Al<sub>4</sub>Ni<sub>3</sub>Ru<sub>2</sub>Ti (P4mm) was studied in SevenNet-l3i5 (machine-learned potential), where its lowest ω<sub>opt</sub>(Γ) (< 0 if imaginary) equals 67.04 cm^-1.

Sr substituting for Ba in BaMnCO3F2 (P63/m) (1 in 6) was studied in HSE06 hybrid DFT (remark: doubtful: it includes the strain energy of another functional's geometry), where its substitutional energy equals 0.5 eV.

Within HSE03, the Ar<sub>i</sub><sup>0</sup> defect in InN<sub>4</sub>Sc<sub>2</sub>Y (Pmmm) (32-atom cell) is found to have a calculated maximum gap around the Fermi energy of 1.635 eV and a calculated HOMO-LUMO energy gap ΔE<sub>HL</sub> of 1.635 eV.

Within HISS, USi (Pnma) is found to have a density of states within about 0.2 eV of the Fermi energy of 0.466 states/eV per atom, a degree of spin polarisation around E<sub>F</sub> of -5.55 % and a maximum site-projected spin moment of 1.912 Bohr magnetons.

Within DFT (PBEsol), a (100) film of W5Mo4 (about 9 Å thick) is found to have a density of states within about 0.2 eV of the Fermi energy of 1.051 states/eV per atom.

NbNi2Al (P4/mmm) was studied in MVS, where its density of states within about 0.2 eV of the Fermi energy equals 0.682 states/eV per atom and its ⟨v<sub>F</sub>⟩ equals 4.286 10⁵ m/s.

Within HSE06 hybrid DFT, the NbW<sub>3</sub> (110) surface (Fm-3m) (9.0 Å film) is found to have a calculated band gap of 0.0 eV.

Within r²SCAN+SOC, the AlAu<sub>2</sub>Zr (110) surface (Fm-3m) (9.3 Å film) is found to have a γ<sub>surf</sub> of 1.4 J/m2.

the Ag<sub>2</sub>LaSi<sub>2</sub> (100) surface (I4/mmm) (4.3 Å film) was studied in DFT-LDA, where its density of states within about 0.2 eV of the Fermi energy equals 0.405 states/eV per atom.

the GaSbSr (100) surface (Pnma) (12.1 Å film) was studied in r2SCAN meta-GGA, where its mean nearest-neighbor separation equals 2.896 Å, its separation of the film's two opposite outermost atomic planes equals 11.36 Å and its shortest interatomic distance equals 2.611 Å.

the GaNbZn (100) surface (P4/nmm) (5.5 Å film) was studied in optB88-vdW (remark: doubtful: it includes the strain energy of another functional's geometry), where its γ<sub>surf</sub> equals 2.0 J/m2.

Within optB86b-vdW, the Ag<sub>3</sub>Te (11-20) surface (P6<sub>3</sub>/mmc) (9.2 Å film) is found to have a density of states within about 0.2 eV of the Fermi energy of 0.277 states/eV per atom.

Within DFT (PBEsol), Ca<sub>2</sub>Ga<sub>4</sub>Ir<sub>3</sub>Zn (P-4m2) is found to have a density of states within about 0.4 eV of the Fermi energy of 0.457 states/eV per atom.

Within DFT (PBEsol), the AlAsInSb (11-20) surface (R3m) (10.8 Å film) is found to have a calculated lowest direct bandgap of 0.875 eV.

Within r2SCAN meta-GGA, Sr3CaZr4N8 (C2/m) is found to have a density of states within about 0.4 eV of the Fermi energy of 0.156 states/eV per atom.

The V<sub>Ca</sub><sup>0</sup> defect in CaFe<sub>2</sub>PSi (I4mm) (25-atom cell, from the pure elements) was studied in r2SCAN meta-GGA (remark: doubtful: the cells may be in different spin or electronic states, so their differences needn't come from the stated change), where its formation enthalpy equals 2.6 eV.

rubidium pentafluoroantimonate (Rb<sub>2</sub>SbF<sub>5</sub>) (Cmcm) was studied in r²SCAN+D4 (remark: doubtful: it includes the strain energy of another functional's geometry), where its enthalpy of formation equals -2.8 eV/atom.

Within HSE06 hybrid DFT, the Ba<sub>i</sub><sup>0</sup> defect in BaGaPt (P2<sub>1</sub>3) (24-atom cell, from the pure elements) (remark: doubtful: it includes the strain energy of another functional's geometry) is found to have a formation enthalpy of 2.3 eV.

Within r²SCAN+SOC, the C<sub>2</sub>Ga<sub>2</sub>TaTi<sub>3</sub> (11-20) surface (P3m1) (7.6 Å film) is found to have a work function Φ of 3.3 eV.

Within PET-OMat-S (machine-learned potential), Ga3Al2B10P15 (P1) (close pair) is found to have an E<sub>int</sub> of the pair (< 0 for attraction) of 0.115 eV.

GeS<sub>4</sub>Sc<sub>6</sub>Sn (C2/m) was studied in r²SCAN+D3(BJ)-ATM, where its enthalpy of formation equals -1.7 eV/atom.

CsCl-type RuV was studied in HSE06 hybrid DFT (remark: doubtful: the cells may be in different spin or electronic states, so their differences needn't come from the stated change), where its density of states within about 0.4 eV of the Fermi energy equals 1.166 states/eV per atom.

Within DFT (PBEsol), the AlBN<sub>2</sub> (11-20) surface (R3m) (8.5 Å film) is found to have an electron affinity (EA) of 2.7 eV.

C<sub>2</sub>GeNb<sub>6</sub>Sn (Amm2) was studied in DFT (PBEsol), where its average volume per atom equals 15 Å³ per atom.